Substitutional Si on the Lu sublattice paired with a single Lu vacancy in orthorhombic LuSi (Cmcm) was studied in DFT-r2SCAN (remark: not checked against measurements; its lowest form is 2 × Lu vacancy plus Si interstitial), where its binding energy (positive if they attract) (2 × Lu vacancy and Si interstitial) equals 2.96 eV.